Computed values

| compound | symmetry | case | method | remark | electron affinity [eV] |
|---|---|---|---|---|---|
| TiSi2C3 | P3m1 | (11-20) surface, 7.8 Å film | DFT (PBEsol) | - | 4.1 |
| (100)-oriented MnCaF<sub>6</sub> surface | C2/m | 7.8 Å film | HSEsol | - | 5.6 |
| (11-20)-oriented GaBP<sub>2</sub> surface | P3m1 | 7.0 Å film | HSE06 hybrid DFT | - | 3.9 |
| (11-20)-oriented CuSr<sub>2</sub>O<sub>2</sub>Br surface | R-3m | 6.0 Å film | r²SCAN+SOC | - | 1.5 |
| AuPS<sub>2</sub> | Pm | two-dimensional (2D) nanosheet, 3 layers | HSE06+D3 | doubtful | 3.7 |
| (010)-oriented NiMnIn<sub>2</sub>O<sub>6</sub> surface | P2<sub>1</sub>/c | 8.0 Å film | HSEsol | - | 4.8 |
| (11-20)-oriented HgNaF<sub>3</sub> surface | R3c | 11.7 Å film | DFT (PBEsol) | - | 5.2 |
| (010)-oriented Al<sub>3</sub>InP<sub>4</sub> surface | Cm | 3.9 Å film | DFT-LDA | - | 3.9 |
| (110)-oriented In<sub>2</sub>K<sub>3</sub>Br<sub>5</sub> surface | I4/mmm | 13.0 Å film | HSE06 hybrid DFT | - | 1.9 |
| CrPS3Te | C2/m | sheet, 2 layers | DFT-LDA | - | 5.5 |
| CoAuF<sub>6</sub> | - | neutral V<sub>F</sub> (site 2 of 3) in a sheet, 32-atom cell | r2SCAN meta-GGA | doubtful | 7.4 |
| ThOI2 | R3m | sheet, 4 layers | r²SCAN+D3(BJ) | - | 4.1 |
| LiSnBr3 | - | neutral Li vacancy in a sheet, 20-atom cell | r2SCAN meta-GGA | doubtful | 5.9 |
| (11-20)-oriented Al<sub>3</sub>InN<sub>2</sub>As<sub>2</sub> surface | P3m1 | 5.5 Å film | HSE12s | doubtful: this k-mesh is coarse for a metal | 4.2 |
| KRhTe2 | P-3m1 | (10-10) surface, 10.6 Å film | r²SCAN+D3(BJ) | - | 4.0 |
| GaCl | C2/m | two-dimensional (2D) nanosheet, 2 layers | r²SCAN+D3(BJ) | - | 3.9 |
| (010)-oriented LiCN surface | Pnma | 9.1 Å film | r2SCAN meta-GGA | - | 1.8 |
| (100)-oriented In<sub>2</sub>CuAgSe<sub>4</sub> surface | I-42m | 14.8 Å film | HSEsol | - | 5.4 |
| (11-20)-oriented Al<sub>3</sub>In<sub>2</sub>P<sub>4</sub>Sb surface | R3m | 4.1 Å film | r2SCAN meta-GGA | - | 3.6 |
| (100)-oriented Al<sub>4</sub>GaAs<sub>5</sub> surface | I-4m2 | 4.0 Å film | r²SCAN+D4 | - | 3.6 |
| AgAsO3 | C2/m | (110) surface, 12.2 Å film | r2SCAN meta-GGA | - | 5.3 |
| Pt<sub>2</sub>S<sub>3</sub>Se | - | two-dimensional (2D) nanosheet | HLE17 | - | 5.9 |
| (11-20)-oriented Cu<sub>2</sub>BaSe<sub>2</sub> surface | P-3m1 | 10.4 Å film | HSE06 hybrid DFT | - | 2.2 |
| (100)-oriented Al<sub>3</sub>PAs<sub>2</sub> surface | I-4m2 | 4.0 Å film | HSE12 | - | 3.5 |
| (110)-oriented Si surface | P2<sub>1</sub>/m | 9.7 Å film, hydrogen-capped | DFT-LDA | - | 3.8 |
| (100)-oriented CuBaBSe<sub>3</sub> surface | C2/m | 15.4 Å film | rev-vdW-DF2 | doubtful: the cells may differ in a second way, such as a distortion that only some of them made, so their differences needn't come from the stated change | 3.5 |
| SiBiTe3 | R-3 | sheet, 1 layer | MS1 | - | 3.8 |
| (100)-oriented Hg<sub>5</sub>Se<sub>2</sub>Te<sub>3</sub> surface | I-4m2 | 6.8 Å film | r2SCAN meta-GGA | - | 4.5 |
| (100)-oriented GaIn<sub>2</sub>As<sub>2</sub>Sb surface | I-4m2 | 10.7 Å film | vdW-DF2 | - | 4.6 |
| LuTeH | P-6m2 | (11-20) surface, 9.6 Å film | SCAN+rVV10 | - | 3.3 |
| (010)-oriented BeGeN<sub>2</sub> surface | Pna2<sub>1</sub> | 14.8 Å film | HSE06 hybrid DFT | - | 2.8 |
| SrSeO3 | Pnma | (100) surface, 12.5 Å film | TM | doubtful: the run may have ended in a false, metastable or unconverged electronic or spin state | 2.8 |